Calculated properties

Cl2KTl(11-20) surface in R3m, #160, 6.5 Å film | r2SCAN+SOC | ionization energy 5.93 eV
Ag4Se4Si(010) surface in Cm, #8, 13.2 Å film | DFT-HSE06 | ionization energy 5.96 eV
InGa3As3Sb in Amm2, neutral Cu interstitial, 32-atom cell, from the pure elements | DFT-HSE06 (remark: doubtful: it includes the strain energy of another functional's geometry) | formation energy 1.90 eV
CrPPdPt4 in P4/mmm, #123, nickel substituting for platinum, 1 in 16 | DFT-PBEsol | lattice constant a 3.878 Å | lattice constant c 6.764 Å | mean distance from the doped site to its 2 nearest neighbours 2.297 Å | change in volume per atom -1.090 %
BaIrRh2In4 in C2/m | DFT-PBEsol | volume 22.0 Å³/atom
Ir3Ru(0001) surface in P63/mmc, #194, 10.9 Å film | DFT-PBEsol | surface energy 2.71 J/m2
Al3As2In4Sb5 in Cm, #8, magnesium substituting for indium (site 3 of 4), 1 in 12 | DFT-HSE06 (remark: doubtful: it includes the strain energy of another functional's geometry) | substitution energy 0.21 eV
AuSb in R-3m, #166 | rev-vdW-DF2 | density of states within about 0.2 eV of the Fermi level 0.479 states/eV per atom | mean Fermi velocity 9.252 10⁵ m/s
Fe2Pt in I41/amd, (001) surface, 5.6 Å film | EV93 | density of states within about 0.2 eV of the Fermi level 0.935 states/eV per atom | spin polarisation near the Fermi level -70.95 % | largest spin moment on one atom 3.051 μB
Ba2SrMg in P4mm, (110) surface, 9.0 Å film | DFT-r2SCAN | surface energy 0.37 J/m2
Cd2Hg2STe3 in Pmm2, #25, arsenic substituting for tellurium (site 1 of 3), 1 in 12 | DFT-r2SCAN | substitution energy 1.21 eV
Cd7HgS6Se2 in P3m1, Br substituting for Se (next to 4 Cd), 1 in 6 | DFT-r2SCAN | lattice constant a 4.222 Å | lattice constant c 27.62 Å | mean distance from the doped site to its 4 nearest neighbours 2.884 Å | change in volume per atom 1.294 %
MoTa(001) surface in Pmmm, #47, 11.4 Å film | DFT-PBEsol | density of states within about 0.2 eV of the Fermi level 0.759 states/eV per atom
K2Se4SnZr in P2/m, #10, hafnium substituting for zirconium, 1 in 4 | ωB97X (remark: doubtful) | calculated widest gap near the Fermi level 4.766 eV | calculated gap between filled and empty levels 4.766 eV
Cs2PoCl2Br4 in I4/mmm, S substituting for Br, 1 in 16 | vdW-DF-cx | calculated widest gap near the Fermi level 2.139 eV | calculated gap between filled and empty levels 0.272 eV
Cd3HgS3Se(010) surface in Cm, #8, 4.2 Å film | DFT (LDA) | electron affinity 3.78 eV
Ni3Si in Pm-3m, Na substituting for Si, 1 in 8 | DFT-r2SCAN (remark: doubtful: it includes the strain energy of another functional's geometry) | substitution energy 3.85 eV
GeLa5Sn2 in Pbam, #55 | PET-OMat-S (machine-learned potential) | bulk modulus 45 GPa
Au2F8Sn, mercury substituting for gold in a sheet, 1 in 6 | HSE12s (remark: doubtful) | calculated widest gap near the Fermi level 2.317 eV
Ge3SSeTe in P1, #1, neutral germanium vacancy defect (next to 2 S, 3 Se and 1 Te), 36-atom cell, from the pure elements | optB88-vdW (remark: doubtful: it includes the strain energy of another functional's geometry) | formation energy 1.21 eV
scheelite SrWO4 in I41/a, Hf substituting for W, 25% Hf | DFT-r2SCAN | lattice constant c 11.68 Å | change in volume per atom -0.862 %
Ti3Nb2Al2C3 in R3m, neutral C vacancy (site 3 of 3), 40-atom cell, from the pure elements | DFT-PBEsol | formation energy 3.24 eV
AlNb2O8V in Cm, #8 | DFT-r2SCAN | density 4.421 g/cm³ | mean distance to the nearest neighbour 1.879 Å | lattice constant a 12.37 Å | lattice constant b 3.792 Å | lattice constant c 6.582 Å | β of the conventional cell 107.7 °
Ge3Ni5Pt3Si5 in Cm, #8, cobalt substituting for nickel (next to 3 Ge, 3 Ni, 1 Pt and 3 Si), 1 in 10 | DFT-HSE06 (remark: doubtful: it includes the strain energy of another functional's geometry) | substitution energy 0.36 eV